{"formula": "CuCdAlS₃", "sg": "Cm", "case": "neutral missing Cd atom, 36-atom host supercell", "xc": "HSE06", "remark": "doubtful", "net spin moment of the cell [μB]": 0.250, "largest spin moment on one atom [μB]": 0.033}
{"formula": "Cu₃Nb₂O₈", "sg": "P-1", "case": "Ta incorporated on the Cu sublattice (site 1 of 2), site fraction 1/6", "xc": "r²SCAN", "remark": "not the ground state", "net spin moment of the cell [μB]": 2, "largest spin moment on one atom [μB]": 0.615}
{"formula": "Cd₂Mn₃O₈", "sg": "C2/m", "case": "S incorporated on the O sublattice (site 1 of 3), site fraction 1/16", "xc": "GGA-PBEsol", "remark": "not the ground state", "net spin moment of the cell [μB]": 18, "largest spin moment on one atom [μB]": 2.593}
{"formula": "Ag₂SeO₃", "sg": "P2₁/c", "case": "P incorporated on the O sublattice (site 3 of 3), P doping level: 4.17%", "xc": "r²SCAN", "net spin moment of the cell [μB]": 1, "largest spin moment on one atom [μB]": 0.129}
{"formula": "Ag₄HgGe₂S₇", "sg": "Cc", "case": "Bi incorporated on the S sublattice (site 2 of 7), site fraction 1/14", "xc": "optB88-vdW", "remark": "doubtful", "net spin moment of the cell [μB]": 0.221, "largest spin moment on one atom [μB]": 0.075}
{"formula": "wolframite-type NiMoO4", "sg": "P2/c", "case": "Pt substituting for Mo, 1 in 4", "xc": "GGA-PBEsol", "net spin moment of the cell [μB]": 6, "largest spin moment on one atom [μB]": 1.169}
{"formula": "Rb₂Se₂O₇", "sg": "C2/c", "case": "Cl incorporated on the O sublattice (site 1 of 4), site fraction 1/28", "xc": "GGA-PBEsol", "net spin moment of the cell [μB]": 1, "largest spin moment on one atom [μB]": 0.221}
{"formula": "MgZnO₂", "sg": "Cmmm", "case": "N incorporated on the O sublattice (site 3 of 4), site fraction 1/12", "xc": "GGA-PBEsol", "remark": "doubtful: the moment doesn't fit the electron count, so bands are partly filled on this k-mesh", "net spin moment of the cell [μB]": 0.776, "largest spin moment on one atom [μB]": 0.293}
{"formula": "Mg2CdZnO4", "sg": "P-4m2", "case": "Ag substituting for Zn, 1 in 8", "xc": "r²SCAN+D3(BJ)", "net spin moment of the cell [μB]": 1, "largest spin moment on one atom [μB]": 0.354}
{"formula": "Ge2SiN4", "sg": "I-42d", "case": "Al substituting for Ge, 25% Al", "xc": "r²SCAN+D3(BJ)", "net spin moment of the cell [μB]": 1, "largest spin moment on one atom [μB]": 0.060}
{"formula": "CaTiO₃", "sg": "Imma", "case": "P incorporated on the O sublattice (4-fold site), site fraction 1/24", "xc": "r²SCAN+D3(BJ)-ATM", "net spin moment of the cell [μB]": 1, "largest spin moment on one atom [μB]": 0.427}
{"formula": "B1 MgO", "case": "Ga incorporated on the Mg sublattice, Ga doping level: 12.5%", "xc": "vdW-DF-cx", "remark": "doubtful", "net spin moment of the cell [μB]": 0.160, "largest spin moment on one atom [μB]": 0.057}
{"formula": "NaInGe2O6", "sg": "C2/c", "case": "neutral F interstitial, 40-atom cell", "xc": "LDA", "net spin moment of the cell [μB]": 1, "largest spin moment on one atom [μB]": 0.763}
{"formula": "BaSc2O4", "sg": "I41/amd", "case": "Pb substituting for Sc, 1 in 8", "xc": "r²SCAN+rVV10", "remark": "doubtful", "net spin moment of the cell [μB]": 0.500, "largest spin moment on one atom [μB]": 0.087}
{"formula": "Zr₃GeO₈", "sg": "I-42m", "case": "Re incorporated on the Zr sublattice (4-fold site), site fraction 1/12", "xc": "r²SCAN", "net spin moment of the cell [μB]": 1, "largest spin moment on one atom [μB]": 0.543}
{"formula": "scheelite-type BaMoO₄", "sg": "I4₁/a", "case": "Zr incorporated on the Mo sublattice, site fraction 1/4", "xc": "mTASK", "net spin moment of the cell [μB]": 1.999, "largest spin moment on one atom [μB]": 0.752}
{"formula": "Al₂NP", "sg": "P3m1", "case": "neutral missing N atom (site 1 of 2), 32-atom host supercell", "xc": "r²SCAN", "remark": "doubtful", "net spin moment of the cell [μB]": 1}
{"formula": "NiWO₄", "sg": "P2/c", "case": "Fe incorporated on the Ni sublattice, site fraction 1/4", "xc": "vdW-DF", "net spin moment of the cell [μB]": 10, "largest spin moment on one atom [μB]": 3.724}
{"formula": "HfVSi₂O₇", "sg": "C2", "case": "neutral He interstitial, 33-atom host supercell", "xc": "GGA-PBEsol", "net spin moment of the cell [μB]": 9, "largest spin moment on one atom [μB]": 2.280}
{"formula": "Yb₄Rh₇Sb₆", "sg": "Im-3m", "case": "Co incorporated on the Rh sublattice (6-fold site), site fraction 1/14", "xc": "AM05", "remark": "doubtful; 4f moments left out", "net spin moment of the cell [μB]": 1.385}
{"formula": "AuAl", "sg": "Pnma", "case": "Fe incorporated on the Au sublattice, Fe doping level: 6.25%", "xc": "GGA-PBEsol", "remark": "doubtful", "net spin moment of the cell [μB]": 1.025}
{"formula": "Li₂BF₅", "sg": "I4₁/amd", "case": "neutral missing B atom, 32-atom host supercell", "xc": "r²SCAN-L", "remark": "doubtful: the cell, or its vacuum, may be too small for this result", "net spin moment of the cell [μB]": 1, "largest spin moment on one atom [μB]": 0.229}
{"formula": "K₂SrNiN₆O₁₂", "sg": "Fm-3", "case": "neutral Sr on the K site, 44-atom host supercell", "xc": "TASK", "net spin moment of the cell [μB]": 5, "largest spin moment on one atom [μB]": 1.487}
{"formula": "CuC2N3", "sg": "Cmcm", "case": "Pd substituting for Cu, 1 in 6", "xc": "rev-vdW-DF2", "remark": "doubtful: the moment doesn't fit the electron count, so bands are partly filled on this k-mesh", "net spin moment of the cell [μB]": 0.752, "largest spin moment on one atom [μB]": 0.404}